Simulation summary

| Crystal | Space group | System | Method | Remark | Substitution energy [eV] |
|---|---|---|---|---|---|
| Ba3Si6N2O12 | P-3 | As incorporated on the N sublattice (AsN), 1 out of 4 | r²SCAN | doubtful: two programs disagree under PBEsol | 5.88 |
| intermetallic VRuRhZn | F-43m | Mo incorporated on the vanadium sublattice (Mo(V)), 1 out of 8 | mBEEF | doubtful: it includes the strain energy of another functional's geometry | 1.60 |
| Au | Fm-3m | Y substituting for Au, 1 in 27 | PET-MAD-S 1.6 (machine-learned potential) | - | -2.72 |
| intermetallic Au2CuIn2Sn | P-4m2 | Pb incorporated on the In sublattice (PbIn) (4-fold site), 1 out of 8 | r²SCAN+SOC | doubtful: it includes the strain energy of another functional's geometry | 0.67 |
| stannite Cu2HgSnSe4 | I-42m | Ta substituting for Sn, 1 in 4 | r²SCAN+rVV10 | doubtful: it includes the strain energy of another functional's geometry | -0.02 |
| Al5BN3As3 | P3m1 | Si incorporated on the As sublattice (SiAs) (site 3 of 3), 1 out of 12 | mBEEF | doubtful: it includes the strain energy of another functional's geometry | 1.20 |
| yttrium ruthenium silver carbide Y2RuAgC | P4/mmm | Cu incorporated on the Ag sublattice (CuAg), 1 out of 6 | r²SCAN | - | 0.44 |
| chalcopyrite-type ZnGeP2 | - | Au incorporated on the Ge sublattice (AuGe), 1 out of 8 | HSE | doubtful: it includes the strain energy of another functional's geometry | 2.78 |
| NbS3-I | - | Mo incorporated on the Nb sublattice (MoNb) (site 1 of 2), 1 out of 8 | r²SCAN+D3(BJ)+SOC | doubtful: it includes the strain energy of another functional's geometry | 2.04 |
| A15 V3Pd | - | Mn incorporated on the Pd sublattice (Mn(Pd)), 1 out of 8 | PET-OMat-S (machine-learned potential) | - | -0.45 |
| Cs2MoF6 | P-3m1 | K substituting for Cs, 1 in 6 | r²SCAN+D3(BJ) | doubtful: it includes the strain energy of another functional's geometry | 0.22 |
| intermetallic SrMg2PtIn | I4mm | Ag incorporated on the In sublattice (AgIn), 1 out of 5 | r²SCAN+SOC | doubtful: it includes the strain energy of another functional's geometry | 0.33 |
| barium indium oxide BaIn2O4 | P21/m | Tl incorporated on the In sublattice (TlIn) (site 1 of 2), 1 out of 8 | HSE | doubtful: it includes the strain energy of another functional's geometry | 2.58 |
| zinc sulfide ZnS | P3m1 | Na incorporated on the Zn sublattice (NaZn) (site 2 of 8), 1 out of 24 | MS0 | doubtful: it includes the strain energy of another functional's geometry | 1.08 |
| Zr3AlC2 MAX phase | P63/mmc | Ru incorporated on the Al sublattice (RuAl), 1 out of 6 | r²SCAN-L | doubtful: it includes the strain energy of another functional's geometry | 1.00 |
| Zr4TiC5 | C2/m | Sc substituting for Zr (site 1 of 2), 1 in 12 | GGA-PBEsol | - | 1.00 |